First-principles data

Formula; Space group; Case; Theory; Remark; Result
rhombohedral NaHgF3; No. 161; neutral vacancy on the sodium sublattice (V_Na), 40-atom cell; r²SCAN; -; "average displacement of first-nearest-neighbor atoms away from the defect site 0.218 Å; maximum change in position of a host atom 0.339 Å"
monoclinic GaB2As2Sb; No. 8; neutral vacancy on the arsenic sublattice (V_As), 30-atom cell; r²SCAN; doubtful: a label or description may not fit the structure that was computed; average displacement of first-nearest-neighbor atoms away from the defect site 0.016 Å
hexagonal Fe7B3; No. 186; neutral antisite boron on the iron sublattice (B_Fe) (site 1 of 3), 40-atom cell; r²SCAN; -; "average displacement of first-nearest-neighbor atoms away from the defect site -0.115 Å; maximum change in position of a host atom 0.210 Å"
tetragonal HfGaS; No. 129; neutral vacancy on the gallium sublattice (V_Ga), 24-atom cell; r²SCAN; -; "average displacement of first-nearest-neighbor atoms away from the defect site -0.143 Å; maximum change in position of a host atom 0.143 Å"
trigonal BaSrZn2SiSn; No. 156; neutral antisite zinc on the tin sublattice (Zn_Sn), 24-atom cell; r²SCAN; -; "average displacement of first-nearest-neighbor atoms away from the defect site -0.117 Å; maximum change in position of a host atom 0.117 Å"
MgCu2-type ScAl2; -; neutral vacancy on the scandium sublattice (V_Sc), 24-atom cell; r²SCAN; -; "average displacement of first-nearest-neighbor atoms away from the defect site 0.015 Å; maximum change in position of a host atom 0.118 Å"
trigonal RbLiCrO4; No. 159; neutral vacancy on the rubidium sublattice (V_Rb), 42-atom cell; r²SCAN; -; "average displacement of first-nearest-neighbor atoms away from the defect site 0.080 Å; maximum change in position of a host atom 0.116 Å"
In2Al5P3Sb4; Cm; neutral Sb vacancy (site 2 of 4), 42-atom cell; r²SCAN; -; "average displacement of first-nearest-neighbor atoms away from the defect site -0.471 Å; maximum change in position of a host atom 0.742 Å"
tetragonal KAuSe2; No. 127; neutral vacancy on the selenium sublattice (V_Se), 32-atom cell; r²SCAN; -; "average displacement of first-nearest-neighbor atoms away from the defect site -0.022 Å; maximum change in position of a host atom 0.134 Å"
rhombohedral Zr2IrCo; No. 166; neutral antisite cobalt on the zirconium sublattice (Co_Zr), 32-atom cell; r²SCAN; -; "average displacement of first-nearest-neighbor atoms away from the defect site 0.049 Å; maximum change in position of a host atom 0.149 Å"
tetragonal LaRh2CoB; No. 123; neutral vacancy on the rhodium sublattice (V_Rh), 30-atom cell; PBEsol; -; "average displacement of first-nearest-neighbor atoms away from the defect site -0.134 Å; maximum change in position of a host atom 0.183 Å"
monoclinic Na2NiSnO4; No. 10; neutral antisite sodium on the nickel sublattice (Na_Ni), 32-atom cell; r²SCAN; -; "average displacement of first-nearest-neighbor atoms away from the defect site 0.149 Å; maximum change in position of a host atom 0.173 Å"